According to LAK on r2SCAN geometries, BAs (F-43m) with O on 6.25% of the As sites (2.3×10²¹ cm⁻³) (periodic array of neutral dopants, at the undoped r2SCAN lattice, site symmetry mm2, no spin-orbit coupling) (remark: not checked against measurements; the valence band edge is ill-defined) has a computed mean in-gap impurity-band position ⟨E_IB⟩ − E_VBM (minority spin) of 1.46 eV, a computed low-energy edge of the spin-minority impurity band (IB) in the forbidden gap, measured from the VB top of 1.14 eV, a computed in-gap impurity band (IB) upper edge for minority spin (VBM = 0) of 1.69 eV, an occupation of the minority-spin impurity band in the band gap of 0.0 %, a projection of the spin-down (minority) in-gap impurity band onto the O atom of 5 % and a degree of localisation of the minority-spin in-gap impurity band on the atoms neighbouring O of 43 %. According to r²SCAN, O-doped InAlP₂ (P4̅m2), 1.56% O_P, 3.4×10²⁰ cm⁻³ (ordered alloy, neutral dopants in a periodic supercell, undoped r2SCAN lattice parameters, without SOC) (remark: not checked against measurements) has a computed mean in-gap impurity-band position ⟨E_IB⟩ − E_VBM (minority spin) of 1.08 eV, a computed low-energy edge of the spin-minority impurity band (IB) in the forbidden gap, measured from the VB top of 0.85 eV, a computed in-gap impurity band (IB) upper edge for minority spin (VBM = 0) of 1.16 eV, an occupation of the minority-spin impurity band in the band gap of 0.0 %, a projection of the spin-down (minority) in-gap impurity band onto the O atom of 11 % and a degree of localisation of the minority-spin in-gap impurity band on the atoms neighbouring O of 44 %. According to TASK on r2SCAN geometries, the P-4m2 phase of InAlP₂ with tin substituted for 3.12% of its indium atoms (3.4×10²⁰ dopants per cm³) (ordered alloy, neutral dopants in a periodic supercell, undoped r2SCAN lattice parameters, without SOC) (remark: not checked against measurements; its carriers are neither clearly free nor bound) has a computed mean in-gap impurity-band position ⟨E_IB⟩ − E_VBM (minority spin) of 2.40 eV, a computed low-energy edge of the spin-minority impurity band (IB) in the forbidden gap, measured from the VB top of 2.11 eV, a computed in-gap impurity band (IB) upper edge for minority spin (VBM = 0) of 2.54 eV, an occupation of the minority-spin impurity band in the band gap of 29 %, a projection of the spin-down (minority) in-gap impurity band onto the Sn atom of 24 % and a degree of localisation of the minority-spin in-gap impurity band on the atoms neighbouring Sn of 36 %. According to HSE06 on r2SCAN geometries, cubic BN (F-43m) with C on 3.12% of the B sites (2.7×10²¹ cm⁻³) (periodic array of neutral dopants, at the undoped r2SCAN lattice, site symmetry 3m, no spin-orbit coupling) (remark: not checked against measurements; the valence band edge is ill-defined) has a computed mean in-gap impurity-band position ⟨E_IB⟩ − E_VBM (minority spin) of 0.17 eV, a computed low-energy edge of the spin-minority impurity band (IB) in the forbidden gap, measured from the VB top of -0.01 eV, a computed in-gap impurity band (IB) upper edge for minority spin (VBM = 0) of 0.55 eV, an occupation of the minority-spin impurity band in the band gap of 100 %, a projection of the spin-down (minority) in-gap impurity band onto the C atom of 5 % and a degree of localisation of the minority-spin in-gap impurity band on the atoms neighbouring C of 43 %. According to r²SCAN, InAlP2 (P-4m2) with Ge on 1.56% of the P sites (3.4×10²⁰ cm⁻³) (ordered alloy, periodic array of neutral dopants, at the undoped r2SCAN lattice, no spin-orbit coupling) (remark: not checked against measurements) has a computed mean in-gap impurity-band position ⟨E_IB⟩ − E_VBM (minority spin) of 0.36 eV, a computed low-energy edge of the spin-minority impurity band (IB) in the forbidden gap, measured from the VB top of 0.24 eV, a computed in-gap impurity band (IB) upper edge for minority spin (VBM = 0) of 0.52 eV, an occupation of the minority-spin impurity band in the band gap of 0.0 %, a projection of the spin-down (minority) in-gap impurity band onto the Ge atom of 25 % and a degree of localisation of the minority-spin in-gap impurity band on the atoms neighbouring Ge of 25 %. At the TASK on r2SCAN+rVV10 geometries level, HfS2 (P-3m1) with V on 4.17% of the Hf sites (6.2×10²⁰ cm⁻³) (bulk layered crystal, periodic array of neutral dopants, at the undoped r2SCAN+rVV10 lattice, no spin-orbit coupling) (remark: not checked against measurements) shows a computed mean in-gap impurity-band position ⟨E_IB⟩ − E_VBM (minority spin) of 1.81 eV, a computed low-energy edge of the spin-minority impurity band (IB) in the forbidden gap, measured from the VB top of 1.71 eV, a computed in-gap impurity band (IB) upper edge for minority spin (VBM = 0) of 1.84 eV, an occupation of the minority-spin impurity band in the band gap of 0.0 %, a projection of the spin-down (minority) in-gap impurity band onto the V atom of 69 % and a degree of localisation of the minority-spin in-gap impurity band on the atoms neighbouring V of 7 %.